With r²SCAN, we obtain for Sr2Fe2OS2F2 (I4/mmm) an elastic constant C11 of 164 GPa, an elastic constant C12 of 70.6 GPa, an elastic constant C13 of 48.7 GPa, an elastic constant C33 of 94.3 GPa, an elastic constant C44 of 42.7 GPa and an elastic constant C66 of 52.8 GPa.
Calculations on Hf4GaC2 (Cmcm) with r²SCAN yield an elastic constant C11 of 338 GPa, an elastic constant C12 of 116 GPa, an elastic constant C13 of 95.2 GPa, an elastic constant C22 of 289 GPa, an elastic constant C23 of 114 GPa and an elastic constant C33 of 304 GPa.
Calculations on NbS2Br2 (C2/m) with r²SCAN+rVV10 yield an elastic constant C11 of 71.3 GPa, an elastic constant C12 of 33.1 GPa, an elastic constant C13 of 4.3 GPa, an elastic constant C22 of 92.1 GPa, an elastic constant C23 of 10.6 GPa and an elastic constant C33 of 28.2 GPa.
Calculations on ScIn8 (I4/mmm) with r²SCAN (remark: elastically unstable) yield an elastic constant C11 of 14.3 GPa, an elastic constant C12 of 87.9 GPa, an elastic constant C13 of 45.9 GPa, an elastic constant C33 of 57.3 GPa, an elastic constant C44 of -12.7 GPa and an elastic constant C66 of -5.4 GPa.